crystal & symmetry & system & method & AMSET input static dielectric constant ε_0 & ħω_po [meV] \\
\hline
Ca3(BO3)P & P63/mmc & - & phonons at Γ and the response to a field (r²SCAN) & 13.3 & 47 \\
cinnabar (HgS) & - & - & phonons at Γ and the response to a field (r²SCAN+rVV10) & 16.9 & 18 \\
rhombohedral ordered Mg0.5Hg0.5Te & #160 & - & phonons at Γ and the response to a field (r²SCAN) & 13.7 & 15 \\
zinc-blende BeSe & F-43m & - & phonons at Γ and the response to a field (r²SCAN+rVV10) & 7.4 & 72 \\
tetragonal Cu2GaBS4 & #82 & temperature: 600, bands: hse06, carriers: holes, doping: 19 & phonons at Γ and the response to a field (r²SCAN+rVV10) & 9.5 & 43 \\
orthorhombic Sc2TeS2 & #71 & - & phonons at Γ and the response to a field (r²SCAN+rVV10) & 19.2 & 39 \\
Sc3InSe6 & R3 & - & phonons at Γ and the response to a field (r²SCAN) & 23.5 & 31 \\
monoclinic Zn2Ni3O8 & #12 & - & phonons at Γ and the response to a field (r²SCAN+U) & 13.5 & 47 \\
orthorhombic ordered ZnTe0.25S0.75 & #31 & temperature: 600, bands: hse06, carriers: holes, doping: 19 & phonons at Γ and the response to a field (r²SCAN+rVV10) & 9.1 & 38 \\
half-Heusler ScNiSb & #216 & - & phonons at Γ and the response to a field (r²SCAN) & 20.7 & 31 \\
Zn3BeTe4 & I-42m & temperature: 900, bands: hse06, carriers: electrons, doping: 19 & phonons at Γ and the response to a field (r²SCAN+rVV10) & 9.9 & 27 \\
orthorhombic MgCd2Se2S & #36 & - & phonons at Γ and the response to a field (r²SCAN) & 8.5 & 30 \\